Calculated properties

BaBe2As2 (P-3m1)
functional: r2SCAN+rVV10
density ρ: 4.95 g cm⁻³
formation energy with respect to competing phases: 117 meV/atom
E_coh: 3.90 eV/atom

Co2Sn3Te3 (R32)
functional: r2SCAN+rVV10
density ρ: 7.86 g cm⁻³
formation energy with respect to competing phases: 241 meV/atom
E_coh: 3.48 eV/atom
electronic DOS g(E_F): 0.46 per eV per atom
experimental value: CoSn1.5Te1.5 (alloy, trigonal, R-3): density = 7.5 g/cm³ (calculated from X-ray cell)

tin disulfide (Pnma)
functional: r2SCAN+rVV10
density ρ: 4.42 g cm⁻³
formation energy with respect to competing phases: 24 meV/atom
E_coh: 3.70 eV/atom
experimental value: SnS2 (P-3m1): density = 4.5 g/cm³ (288 to 298 K), cohesive energy = 3.49 eV per atom (heats of formation)

LuTi2N2 (Immm)
functional: DFT-PBEsol
density ρ: 7.72 g cm⁻³
formation energy with respect to competing phases: 30 meV/atom
electronic DOS g(E_F): 0.53 per eV per atom